{"formula": "ordered Cs₀.₅Rb₀.₅KZnO₂", "sg": "No. 38", "xc": "r2SCAN", "me* [m0]": 0.59}
{"formula": "AuNCO", "sg": "No. 63", "xc": "r²SCAN+D4", "me* [m0]": 0.79}
{"formula": "tantalum molybdenum silicide Ta₂MoSi", "sg": "No. 131", "xc": "PBEsol", "volume [Å^3/atom]": 15.6}
{"formula": "CaMg2CdO4", "sg": "Cmmm", "xc": "r2SCAN", "total (electronic + ionic) dielectric constant": 36.4}
{"formula": "AlB2-type ScB₂", "sg": "No. 191", "measured": "band gap 0 eV (a metal, no gap)", "xc": "GW (G0W0@PBE)", "calculated bandgap [eV]": 0.00}
{"formula": "ZrAuZn2", "sg": "Fm-3m", "xc": "PBEsol", "minimum optical phonon frequency ω_min at the Γ point (imaginary modes negative) [1/cm]": 99.86, "electronic mean free path at T = 300 K [nm]": 3.540}
{"formula": "rock-salt InSe", "sg": "Fm-3m", "case": "+1.5% biaxial strain in the (001) plane", "xc": "HSE06", "volume [Å^3/atom]": 25.4}
{"formula": "Ti-V-Ni-Pd compound Ti₅VNiPd", "sg": "No. 25", "case": "biaxially strained by +3% in the (100) plane", "xc": "r²SCAN+SOC", "DOS near EF (about ±0.2 eV) [states/eV per atom]": 1.067, "energy relative to the unstrained structure [meV/atom]": 20.83, "average in-plane normal stress (+ tensile, − compressive) [GPa]": 6.952}
{"formula": "Ba-Rh-Zn compound Ba₂Rh₂Zn", "sg": "No. 166", "case": "biaxially strained by -2.4% in the (0001) plane", "xc": "r2SCAN", "cell parameter a [Å]": 4.404, "unit cell dimension c [Å]": 28.82, "crystal density [g/cm^3]": 5.618, "⟨dNN⟩ [Å]": 2.698, "shortest Rh–X distance (X in the first shell) [Å]": 2.570, "largest Rh–ligand distance in the first coordination shell [Å]": 2.891}
{"formula": "ordered Sn₀.₅Ge₀.₂Si₀.₃", "sg": "No. 44", "case": "biaxially strained by -2.4% in the (100) plane", "xc": "GFN1-xTB (tight binding)", "energy relative to the unstrained structure [meV/atom]": 5.935, "average in-plane normal stress (+ tensile, − compressive) [GPa]": -1.391}
{"formula": "W-Rh-Al compound WRh₂Al", "sg": "No. 139", "xc": "HSE06", "remark": "doubtful: it includes the strain energy of another functional's geometry", "E_f [eV atom⁻¹]": -0.51}
{"formula": "calcium silver copper silicide CaAgCuSi₂", "sg": "No. 22", "xc": "HSE06", "calculated bandgap [eV]": 0.00}
{"formula": "ordered Ba₀.₅Sr₀.₅CaSi", "sg": "No. 31", "xc": "HSE06", "remark": "without LO-TO splitting", "maximum zone-center phonon frequency (no LO-TO splitting) [1/cm]": 238}
{"formula": "ordered Hg₀.₅Zn₀.₅Te", "sg": "No. 122", "case": "under an applied pressure of 3 GPa", "xc": "r2SCAN", "volume [Å^3/atom]": 30.0}
{"formula": "tin tantalum carbide Sn₃TaC", "sg": "No. 221", "xc": "SevenNet-l3i5 (machine-learned potential)", "single-crystal elastic constant C11 [GPa]": 100.5, "single-crystal elastic constant C12 [GPa]": 107.3, "single-crystal elastic constant C44 [GPa]": 4.78}
{"formula": "tungsten fluoride WF₃", "sg": "No. 12", "case": "biaxially strained by +2.4% in the (001) plane", "xc": "r²SCAN+rVV10", "energy relative to the unstrained structure [meV/atom]": 14.40, "average in-plane normal stress (+ tensile, − compressive) [GPa]": 7.886}